Task: estimate the r²SCAN result for the (010) Al<sub>3</sub>Ga<sub>3</sub>As<sub>4</sub>Sb<sub>2</sub> surface in Cm, No. 8 (t<sub>film</sub> = 18.8 Å).
Answer: specific surface energy 0.79 J/m²

Task: estimate the PBEsol+D3 result for the (110) beta-strontium disilicide surface in I4<sub>1</sub>/amd, No. 141 (t<sub>film</sub> = 7.8 Å) (remark: doubtful: it includes the strain energy of another functional's geometry).
Answer: specific surface energy 0.99 J/m²

Task: estimate the GGA-PBE result for the (110) PdAu surface in P4/nmm, No. 129 (t<sub>film</sub> = 6.1 Å).
Answer: specific surface energy 1.30 J/m²

Task: estimate the PET-MAD-S 1.6 (machine-learned potential) result for the (100) HfZr<sub>2</sub>N<sub>3</sub> surface in C2/m, No. 12 (t<sub>film</sub> = 13.7 Å).
Answer: specific surface energy 1.39 J/m²

Task: estimate the GGA-PBE result for the (100) PbCdTe<sub>2</sub> surface in Pmn2<sub>1</sub>, No. 31 (t<sub>film</sub> = 6.8 Å).
Answer: specific surface energy 0.36 J/m²

Task: estimate the PW91 result for the (0001) D019 Fe<sub>3</sub>Ga surface (t<sub>film</sub> = 6.2 Å) (remark: doubtful: it includes the strain energy of another functional's geometry).
Answer: specific surface energy 1.97 J/m²

Task: estimate the GGA-PBE result for the (111) L12 AuPd<sub>3</sub> surface in Pm-3m, No. 221 (t<sub>film</sub> = 6.8 Å) (remark: doubtful: it includes the strain energy of another functional's geometry).
Answer: specific surface energy 1.16 J/m²

Q: What does GGA-PBEsol give for the (100) NiCu<sub>5</sub> surface in C2/m, No. 12 (t<sub>film</sub> = 8.2 Å)?
A: The specific surface energy is 1.71 J/m².

Q: What does MACE-MPA-0 (machine-learned potential) give for the (111) lithium antimonide surface in Pm-3m, No. 221 (t<sub>film</sub> = 9.5 Å)?
A: The specific surface energy is 0.39 J/m².

Task: estimate the PET-MAD-S 1.6 (machine-learned potential) result for the (001) sodium hexafluorophosphate surface in Fm-3m, No. 225 (t<sub>film</sub> = 11.7 Å).
Answer: specific surface energy 0.16 J/m²

Task: estimate the PET-MAD-S 1.6 (machine-learned potential) result for the (001) Ta<sub>2</sub>NbC<sub>3</sub> surface in Immm, No. 71 (t<sub>film</sub> = 14.1 Å).
Answer: specific surface energy 3.59 J/m²

Task: estimate the GGA-PBEsol result for the (010) ScAl<sub>3</sub>N<sub>4</sub> surface in Cm, No. 8 (t<sub>film</sub> = 6.4 Å).
Answer: specific surface energy 1.88 J/m²

Task: estimate the PET-OMat-S+D3(BJ) (machine-learned potential) result for the (100) InAl<sub>2</sub>P<sub>3</sub> surface in I-4m2, No. 119 (t<sub>film</sub> = 5.9 Å).
Answer: specific surface energy 1.07 J/m²

Task: estimate the MACE-MPA-0 (machine-learned potential) result for the (110) BeCo<sub>2</sub>Si surface in Fm-3m, No. 225 (t<sub>film</sub> = 9.4 Å).
Answer: specific surface energy 2.16 J/m²

Task: estimate the RPBE result for the (11-20) FeNiAs<sub>4</sub> surface in R-3m, No. 166 (t<sub>film</sub> = 8.2 Å) (remark: doubtful: it includes the strain energy of another functional's geometry).
Answer: specific surface energy 0.38 J/m²

Q: What does GGA-PBEsol give for the (001) surface of IrO2 in P42/mnm (4.7 Å film)?
A: The specific surface energy is 2.92 J/m².

Task: estimate the MACE-MPA-0 (machine-learned potential) result for the (100) surface of Ta2VC3 in Immm (9.2 Å film).
Answer: specific surface energy 2.49 J/m²

Q: What does GGA-PBEsol give for the (100) Pt<sub>2</sub>GeSi surface in Pmn2<sub>1</sub>, No. 31 (t<sub>film</sub> = 5.5 Å) (remark: doubtful: it includes the strain energy of another functional's geometry)?
A: The specific surface energy is 1.58 J/m².

Q: What does PET-MAD-S 1.6 (machine-learned potential) give for the (110) surface of TiMoN in I41md (5.9 Å film)?
A: The specific surface energy is 3.16 J/m².

Q: What does PET-OMAD-S (machine-learned potential) give for the (010) Hg<sub>2</sub>Zn<sub>3</sub>S<sub>4</sub>Se surface in Imm2, No. 44 (t<sub>film</sub> = 5.9 Å)?
A: The specific surface energy is 0.39 J/m².

Task: estimate the LDA result for the (110) beta-yttrium disilicate surface (t<sub>film</sub> = 5.4 Å) (remark: doubtful: it includes the strain energy of another functional's geometry).
Answer: specific surface energy 1.39 J/m²

Q: What does PBEsol+D3(BJ) give for the (11-20) CdZnSe<sub>2</sub> surface in R3m, No. 160 (t<sub>film</sub> = 4.1 Å)?
A: The specific surface energy is 0.58 J/m².

Task: estimate the PET-MAD-S 1.6+D3(BJ) (machine-learned potential) result for the (0001) surface of beta-Si3N4 in P63/m (7.3 Å film).
Answer: specific surface energy 3.24 J/m²
When Si3N4 (phase not stated) is measured, the mean surface energy is 1.8 J/m² (clean powder).

Q: What does r²SCAN give for the (010) Mg<sub>2</sub>Cu surface in Fddd, No. 70 (t<sub>film</sub> = 4.5 Å)?
A: The specific surface energy is 1.06 J/m².